At the HSE06 hybrid DFT level, NiMoF6 [R-3] (-1.2% uniaxial strain along [0001]) shows a mean lateral strain ε_lat of 0.715 %.

At the r2SCAN meta-GGA level, potassium cobalt fluoride [P4/mmm] (+1.5% [001] uniaxial strain) shows a mean lateral strain ε_lat of -0.292 %.

At the DFT (PBEsol) level, Fe2Co3Cu3 [P-4m2] (+1% uniaxial strain along [110]) shows a mean lateral strain ε_lat of -0.303 %.

According to r2SCAN meta-GGA, In7GaSb8 [P-4m2] (+0.8% [110] uniaxial strain) has a mean lateral strain ε_lat of -0.283 %.

According to r2SCAN meta-GGA, In5GaP3Sb3 [P3m1] (+1.2% uniaxial strain along [0001]) has a mean lateral strain ε_lat of -0.260 %.

According to r2SCAN meta-GGA, Mg7Se5Te2 [R3m] (-1% [11-20] uniaxial strain) has a mean lateral strain ε_lat of 0.322 %.

According to r2SCAN meta-GGA, Ge3Si4C3 [R3m] (+1.5% [11-20] uniaxial strain) has a mean lateral strain ε_lat of -0.279 %.

According to HSE06 hybrid DFT, Cu2ZnSnS4 [I-42m] (+2.25% uniaxial strain along [110]) has a mean lateral strain ε_lat of -0.643 %.

According to HSE06 hybrid DFT, cesium copper tribromide [I4/mmm] (+2.4% [001] uniaxial strain) has a mean lateral strain ε_lat of -0.322 %.

At the r2SCAN meta-GGA level, HgCdSeTe [P3m1] (+1.2% [1-100] uniaxial strain) shows a mean lateral strain ε_lat of -0.442 %.

According to DFT (PBEsol), rosiaite-type lead metaantimonate (+0.75% [1-100] uniaxial strain) has a mean lateral strain ε_lat of -0.289 %.

According to r2SCAN meta-GGA, Mo4GaGeC2 [P-6m2] (-1.5% uniaxial strain along [0001]) has a mean lateral strain ε_lat of 0.618 %.

At the DFT (PBEsol) level, FeB [Cmcm] (+1.5% uniaxial strain along [010]) shows a mean lateral strain ε_lat of -0.426 %.

At the HSE06+D3 level, PoBiBr [P3m1] (+2% [11-20] uniaxial strain) shows a mean lateral strain ε_lat of -0.569 %.

According to HSE06 hybrid DFT, magnesium boron nitride [P4/mmm] (+0.5% [001] uniaxial strain) has a mean lateral strain ε_lat of -0.083 %.

According to DFT (PBEsol), TiCr2AlC2 [P63/mmc] (-2% uniaxial strain along [0001]) has a mean lateral strain ε_lat of 0.663 %.